Calculated properties

tetragonal ThMn$_{2}$Ge$_{2}$ [I4/mmm, #139], (100) surface plane, slab thickness = 8.0 Å / r2SCAN / density of electronic states g(E) within roughly 0.2 eV on either side of the Fermi level 0.566 states/eV per atom / spin polarisation in the vicinity of the Fermi level -5.44 %
trigonal Ni$_{2}$In$_{3}$ [P$\bar{3}$m1, #164] / r2SCAN / density of electronic states g(E) within roughly 0.2 eV on either side of the Fermi level 0.309 states/eV per atom
tetragonal ordered Ta$_{0.5}$Nb$_{0.5}$C [P4/mmm, #123], (110) surface plane, slab thickness = 11.1 Å / WC / density of electronic states g(E) within roughly 0.2 eV on either side of the Fermi level 0.352 states/eV per atom
Nb, slab model of the (110) surface, ~9 Å thick, outermost Nb replaced by Mo / PBE / density of electronic states g(E) within roughly 0.2 eV on either side of the Fermi level 0.949 states/eV per atom
CoAgAl4 [R-3m], (11-20) surface, 4.1 Å film / r2SCAN (remark: doubtful) / density of electronic states g(E) within roughly 0.2 eV on either side of the Fermi level 0.490 states/eV per atom
orthorhombic FeCoB$_{2}$ [Pmc2$_{1}$, #26], (010) surface plane, slab thickness = 11.8 Å / LDA / density of electronic states g(E) within roughly 0.2 eV on either side of the Fermi level 0.841 states/eV per atom / spin polarisation in the vicinity of the Fermi level -37.33 % / maximum site-projected spin moment 1.993 μB
tetragonal Zr$_{3}$Ga$_{2}$ [P4/mbm, #127] / PBE / density of electronic states g(E) within roughly 0.2 eV on either side of the Fermi level 1.060 states/eV per atom
Au, slab model of the (111) surface, ~7 Å thick, outermost Au replaced by Fe / PBE / density of electronic states g(E) within roughly 0.2 eV on either side of the Fermi level 1.446 states/eV per atom / spin polarisation in the vicinity of the Fermi level -76.70 % / maximum site-projected spin moment 2.978 μB
monoclinic Zn$_{2}$Sn$_{2}$Se$_{3}$Te$_{3}$ [Cm, #8] / PBEsol+D3(BJ) / density of electronic states g(E) within roughly 0.2 eV on either side of the Fermi level 0.358 states/eV per atom
hexagonal TaSi$_{2}$, (0001) surface plane, slab thickness = 11.0 Å / PBE / density of electronic states g(E) within roughly 0.2 eV on either side of the Fermi level 0.741 states/eV per atom
orthorhombic TiWSi$_{4}$ [F222, #22] / rev-vdW-DF2 / density of electronic states g(E) within roughly 0.2 eV on either side of the Fermi level 0.326 states/eV per atom
trigonal Ti$_{3}$NbAl$_{2}$C$_{2}$ [P3m1, #156], (11$\bar{2}$0) surface plane, slab thickness = 6.1 Å / PBE / density of electronic states g(E) within roughly 0.2 eV on either side of the Fermi level 0.660 states/eV per atom
monoclinic TiNbGeSi$_{3}$ [C2, #5], (100) surface plane, slab thickness = 8.4 Å / r2SCAN / density of electronic states g(E) within roughly 0.2 eV on either side of the Fermi level 0.522 states/eV per atom
tetragonal WMoN [I$\bar{4}$m2, #119] / PBEsol / density of electronic states g(E) within roughly 0.2 eV on either side of the Fermi level 0.646 states/eV per atom
orthorhombic ZrNiSi$_{2}$ [Pmn2$_{1}$, #31], (100) surface plane, slab thickness = 3.9 Å / PBEsol / density of electronic states g(E) within roughly 0.2 eV on either side of the Fermi level 0.440 states/eV per atom
TiNbB2 [Amm2], (010) surface, 6.5 Å film / r²SCAN+rVV10+SOC / density of electronic states g(E) within roughly 0.2 eV on either side of the Fermi level 0.665 states/eV per atom
monoclinic Pt$_{3}$Se$_{2}$Te$_{4}$ [Cm, #8], (010) surface plane, slab thickness = 6.0 Å / r²SCAN+SOC / density of electronic states g(E) within roughly 0.2 eV on either side of the Fermi level 0.516 states/eV per atom
monoclinic NbReGe$_{4}$ [C2/m, #12], (100) surface plane, slab thickness = 16.5 Å / PBEsol / density of electronic states g(E) within roughly 0.2 eV on either side of the Fermi level 0.571 states/eV per atom
hexagonal TaN [P$\bar{6}$2m, #189], (10$\bar{1}$0) surface plane, slab thickness = 12.0 Å / AM05 / density of electronic states g(E) within roughly 0.2 eV on either side of the Fermi level 0.339 states/eV per atom
monoclinic WMo$_{6}$ [C2/m, #12], (001) surface plane, slab thickness = 15.7 Å / PBE / density of electronic states g(E) within roughly 0.2 eV on either side of the Fermi level 0.793 states/eV per atom
monoclinic PtCu$_{2}$ [P2$_{1}$/m, #11], (001) surface plane, slab thickness = 12.8 Å / PBEsol / density of electronic states g(E) within roughly 0.2 eV on either side of the Fermi level 0.450 states/eV per atom
tetragonal SrPtGe$_{3}$ [I4mm, #107], (100) surface plane, slab thickness = 6.7 Å / PBEsol / density of electronic states g(E) within roughly 0.2 eV on either side of the Fermi level 0.485 states/eV per atom
tetragonal MoGeSi [I4mm, #107], (110) surface plane, slab thickness = 9.2 Å / LDA / density of electronic states g(E) within roughly 0.2 eV on either side of the Fermi level 0.543 states/eV per atom
hexagonal RuIr [P$\bar{6}$m2, #187], (11$\bar{2}$0) surface plane, slab thickness = 6.8 Å / PBEsol / density of electronic states g(E) within roughly 0.2 eV on either side of the Fermi level 1.436 states/eV per atom
Sr2HfRuO6 [I4/m] / r2SCAN / density of electronic states g(E) within roughly 0.2 eV on either side of the Fermi level 0.268 states/eV per atom / spin polarisation in the vicinity of the Fermi level -100 % / maximum site-projected spin moment 1.122 μB
trigonal ZrSeTe [P3m1, #156], nanosheet, 3-layer-thick film / PBEsol / density of electronic states g(E) within roughly 0.2 eV on either side of the Fermi level 0.259 states/eV per atom
rhombohedral CdSnSbBi [R3m, #160], (11$\bar{2}$0) surface plane, slab thickness = 7.0 Å / PBE+D3(BJ) / density of electronic states g(E) within roughly 0.2 eV on either side of the Fermi level 0.525 states/eV per atom
ZrS, (10-10) film, about 12 Å thick / r2SCAN / density of electronic states g(E) within roughly 0.2 eV on either side of the Fermi level 0.452 states/eV per atom
RuCuAl4 [I422] / LDA / density of electronic states g(E) within roughly 0.2 eV on either side of the Fermi level 0.493 states/eV per atom
NiCu5 [C2/m], (110) surface, 9.8 Å film / PBE / density of electronic states g(E) within roughly 0.2 eV on either side of the Fermi level 0.384 states/eV per atom
tetragonal IrO$_{2}$ [P4$_{2}$/mnm, #136], (001) surface plane, slab thickness = 4.7 Å / PBE / density of electronic states g(E) within roughly 0.2 eV on either side of the Fermi level 1.054 states/eV per atom
TaNb4N5 [I4/m], (001) surface, 8.7 Å film / PBE (remark: doubtful) / density of electronic states g(E) within roughly 0.2 eV on either side of the Fermi level 0.486 states/eV per atom